First-principles data

r2SCAN+rVV10 shifted to the HSE06 gap run on MoSe₁₆W₇ (space group #187) finished: calculated absorption onset energy minus bandgap = 0.45 eV, direct absorption edge (α = 10 μm⁻¹) = 2.12 eV, direct contribution to the absorption coefficient at 589 nm = 9.4 per μm, ideal solar cell efficiency for a 0.5 μm thick absorber with direct absorption only = 18.2 %
r2SCAN run on Ag₄Sc₃Y (space group #123) finished: formation enthalpy = -0.27 eV atom⁻¹
r2SCAN run on SrReH9 (space group P63/mmc) finished: incompressibility = 39 GPa
r2SCAN+rVV10 run on YAsTe (space group P4/nmm) finished: volume per atom = 24.9 A^3/atom